First-principles data

BaRhB [P4/nmm], (101) surface, 10.8 Å film by HSE06 (remark: doubtful) => average DOS within approximately ±0.2 eV of the Fermi level 0.490 states/eV per atom
Ti2WGe2 [P4/mbm], (101) surface, 12.3 Å film by PBEsol => average DOS within approximately ±0.2 eV of the Fermi level 0.621 states/eV per atom
HfZr2TiN4 [P3m1], (11-20) surface, 6.2 Å film by HSE06 => average DOS within approximately ±0.2 eV of the Fermi level 0.346 states/eV per atom
(101) tetragonal Ti3FeIr2 surface [P4/mmm], film thickness 11.2 Å by PBEsol => average DOS within approximately ±0.2 eV of the Fermi level 0.767 states/eV per atom
monoclinic Y2PdGe [P21/m] by MGGAC => average DOS within approximately ±0.2 eV of the Fermi level 0.190 states/eV per atom
AuAgSb [F-43m], (110) surface, 18.2 Å film by r2SCAN => average DOS within approximately ±0.2 eV of the Fermi level 0.383 states/eV per atom
rhombohedral Zr2TaSe6 [R-3] by HISS+SOC (remark: doubtful: the average over energy may be far from the value at the Fermi level itself, and can even change the other way) => average DOS within approximately ±0.2 eV of the Fermi level 0.317 states/eV per atom
(11-20) rhombohedral Zr2AlN surface [R-3m], film thickness 8.0 Å by optPBE-vdW => average DOS within approximately ±0.2 eV of the Fermi level 0.568 states/eV per atom
Sr2Pd4As3 [I-4m2], (100) surface, 6.4 Å film by r2SCAN (remark: doubtful) => average DOS within approximately ±0.2 eV of the Fermi level 0.458 states/eV per atom
(10-10) hexagonal Ta2IrAl3 surface [P63/mmc], film thickness 8.9 Å by HSEsol+SOC => average DOS within approximately ±0.2 eV of the Fermi level 0.341 states/eV per atom
(110) monoclinic ScPdIn2 surface [C2/m], film thickness 11.2 Å by PBEsol => average DOS within approximately ±0.2 eV of the Fermi level 0.692 states/eV per atom
(100) tetragonal Cs2IrFCl5 surface [I4mm], film thickness 10.7 Å by PBEsol => average DOS within approximately ±0.2 eV of the Fermi level 0.786 states/eV per atom, spin polarisation near the Fermi level -88.09 %, maximum local spin moment 0.527 μ_B
(110) orthorhombic Ca2Ag surface [Pnma], film thickness 7.1 Å by r2SCAN => average DOS within approximately ±0.2 eV of the Fermi level 0.816 states/eV per atom
tetragonal ordered YIn0.2Al0.8 [P4/mmm] by HSE06 => average DOS within approximately ±0.2 eV of the Fermi level 0.296 states/eV per atom
SrNi2Ga2, slab cut parallel to the (101) plane, thickness ≈ 12 Å, indices referred to the ordered cell by r2SCAN => average DOS within approximately ±0.2 eV of the Fermi level 0.533 states/eV per atom
(110) tetragonal Zr2Al3 surface [P4/m], film thickness 9.4 Å by r2SCAN+D3(BJ) => average DOS within approximately ±0.2 eV of the Fermi level 0.696 states/eV per atom
cubic Y2IrNi [Fm-3m] by BLYP => average DOS within approximately ±0.2 eV of the Fermi level 0.565 states/eV per atom, average Fermi velocity 5.799 10⁵ m/s
Sc3ZrPd2 [P4/mmm], (101) surface, 12.6 Å film by PBEsol (remark: doubtful) => average DOS within approximately ±0.2 eV of the Fermi level 1.056 states/eV per atom
(001) tetragonal Ag4Cu surface [P4/nmm], film thickness 19.1 Å by AM05 => average DOS within approximately ±0.2 eV of the Fermi level 0.280 states/eV per atom
(10-11) rhombohedral Pd2AgSn4 surface [R-3m], film thickness 7.5 Å by r2SCAN+D3(BJ) => average DOS within approximately ±0.2 eV of the Fermi level 0.354 states/eV per atom
(100) monoclinic Hf3Zr2Ti2N7 surface [C2/m], film thickness 9.8 Å by r2SCAN => average DOS within approximately ±0.2 eV of the Fermi level 0.380 states/eV per atom
InAuAs2 [C2/m] by r2SCAN+SOC => average DOS within approximately ±0.2 eV of the Fermi level 0.217 states/eV per atom, average Fermi velocity 9.251 10⁵ m/s
monoclinic ordered Hf0.5Ti0.5S0.5Se1.5 [Pm], 2D sheet, 2-layer-thick film by LDA => average DOS within approximately ±0.2 eV of the Fermi level 0.166 states/eV per atom
tetragonal Ti4FeRh [P4/mmm] by BEEF-vdW => average DOS within approximately ±0.2 eV of the Fermi level 0.835 states/eV per atom